First-principles data

We ran PET-OMat-S (machine-learned potential) on AgCuSnBi [P3m1] and found that its elastic stiffness coefficient c44 is 18.46 GPa, its ν_VRH is 0.382, its longitudinal sound velocity vl (polycrystalline) is 2.861 km s⁻¹, its transverse wave speed cT in a polycrystalline solid is 1.250 km s⁻¹ and its elastic-constant Debye temperature TD is 147.4 K.

When GaLuO3 [R32, rhombohedral] is calculated with MACE-MPA-0+D3(BJ) (machine-learned potential), the heat of formation is -2.92 eV atom⁻¹.

We ran AM05 on KBaI2Br [P4/mmm] and found that its calculated band gap Eg is 3.42 eV.

When InGa2AlO6 [R3] is calculated with MACE-MPA-0 (machine-learned potential), the min. optical phonon freq. at Γ (imag. as negative) is 142.9 cm-1.

We ran RPBE on SnSi3 [R3m] (+3% uniaxial strain along [0001], other dimensions held) and found that its min. optical phonon freq. at Γ (imag. as negative) is 87.04 cm-1.

When PtSeTe [P3m1, trigonal] (at 1 GPa) is calculated with PBE, the density of states within about 0.2 eV of the Fermi energy is 0.334 states/eV per atom and the ⟨vF⟩ is 5.266 10⁵ m/s.

We ran MACE-MPA-0 (machine-learned potential) on CdMn3Te4 [P-3m1] (at 4.5 GPa) and found that its volume is 22.4 Å³/atom.

We ran HSE06@PBE on Li2TaSbO6 [P4/m] and found that its calculated band gap Eg is 3.36 eV.

When AsBaCdF [P4/nmm, tetragonal] is calculated with PBEsol, the volume is 22.7 Å³/atom.

We ran r2SCAN on CrIrO6Sr3 [R-3c, rhombohedral] and found that its magnetization M is 0.00 μB/atom.

When AuZn [Pm-3m, cubic] (at the lattice parameters of MnZn) is calculated with PBEsol, the mean distance to the closest neighbouring atom is 2.543 Å and the average Au-site bond length (8 nearest neighbors) is 2.543 Å.

When GaGeSbTe4 [I-4m2, tetragonal] is calculated with PBEsol, the density of states within about 0.2 eV of the Fermi energy is 0.480 states/eV per atom.

When ordered Ga0.625Al0.375As [P3m1, trigonal] (ordered P3m1 structure with 12% unlike-atom pairs) is calculated with PET-MAD-S 1.6 (machine-learned potential), the volume is 22.9 Å³/atom.

When BGaN2 [P-6m2, hexagonal] is calculated with SevenNet-l3i5 (machine-learned potential) (remark: doubtful: it includes the strain energy of another functional's geometry), the heat of formation is 0.05 eV atom⁻¹.

We ran PBE on a 2D form of MoSeTe (uniaxially strained in-plane by +1.5%, normal to a shortest lattice vector) and found that its directionally averaged hole effective mass (harmonic mean) is 0.805 m_e, its strain-induced change in total energy is 1.991 meV atom⁻¹ and its uniaxial stress as force per unit width (positive for tension) is 1.301 N/m.

When BaSrZr2O6 [Imm2] (-3% biaxial strain in the (010) plane) is calculated with rigid-ion Morse (force field), the strain-induced change in total energy is 38.29 meV atom⁻¹ and the mean in-plane normal stress in the tension-positive convention is -15.08 GPa.